* wurtzite GaN (P63mc), Fe on Ga's site next to Ge on Ga's site, charge 0, spin 2, about C1 symmetry, nucleus: Ga with 4 N at 1.92 to 1.96 Å, 3.15 Å from the atom with the most spin, the lower in isotropic coupling's size of 2 such: DD-PBE0 on HSE06 geometries (remark: the isotropic part lacks core polarization) gallium-69 contact hyperfine constant 10.6 MHz, Ga-69 dipolar hyperfine constant A_dip (A∥ = A_iso + 2A_dip) 0.75 MHz